First-principles data

Task: estimate the DFT-HSE06 result for the (11-20) surface plane of Hf2PtNiSi2 (R3m) (6.3 Å thick film) (remark: doubtful: the run may have ended in a false, metastable or unconverged electronic or spin state).
Answer: calculated band gap 0.0 eV

Q: What does LAK give for ordered Sr1.5Ca1.5Sn5 (C2) (remark: doubtful: it includes the strain energy of another functional's geometry)?
A: The ΔE_f is -0.4 eV per atom.